First-principles data

crystal; symmetry; system; theory; full width at half maximum of the emission band at 300 K for electron capture at charge +1 [eV]
ordered Sc0.125Al0.875N; Cm, no. 8; Gd at the Sc position (Gd_Sc), an ordered alloy; DD-RSH-CAM; 0.61